First-principles data

Compound, Case, Theory, Remark, "Transition-state energy relative to that on the clean surface, both referenced to the gas phase [eV]"
reaction Ir(MeCp)(cod)* → Ir(cyclo[CCH2CH2CHCHCH2CH2CH])(MeCp)* + H* on Ir(111) precovered with 3.7 NH per nm², "1.61 nm² cell, cod: 1,5-cyclooctadiene", rev-vdW-DF2, this method missed its lab check on clean surfaces' barriers; the layer has a lower arrangement that the search missed; the search may have missed a lower arrangement of the layer; it binds differently on the clean surface; the clean surface's value is doubtful, 0.96
CH3CH2OH* → CH3CH2O* + H* on Ru(0001) at a MeCp precoverage of 1.9 nm⁻², 1.59 nm² cell, rev-vdW-DF2, this method missed its lab check on clean surfaces' barriers; the clean surface's cell may differ in width, -0.10
Rh(CH2CHCH2)3* → Rh(CH2CHCH2)2(CH2CHCH)* + H* on Rh(111) precovered with 7.6 CO/nm², 1.57 nm² cell, RPBE//rev-vdW-DF2, the clean surface's value is doubtful, -0.13
N2O* → NO* + N* on Mo(110) precovered with 1.7 C6H6/nm², 1.75 nm² cell, optB88-vdW//rev-vdW-DF2, "the same calculation in rev-vdW-DF2 missed its lab check on clean surfaces' barriers; the barrier may be too high, as the path starts above the reactants' lowest state; the layer rearranges into a higher form than its reference, and a lower one may exist; a lower path, on which other bonds change too, may exist; the clean surface's cell may differ in width; the clean surface's value is doubtful", 0.17